DFT results

formula; system; theory; remark; ¹⁷O C_Q [MHz]
amorphous indium gallium oxide with an atomic In:Ga ratio of 3:1; O atom (bonded to 2 In and 1 Ga at 1.85 to 2.07 Å), non-defective cell, melt-quench realization 8; r²SCAN with semicore states; "such values missed their lab check; a learned potential made the glass"; 4.14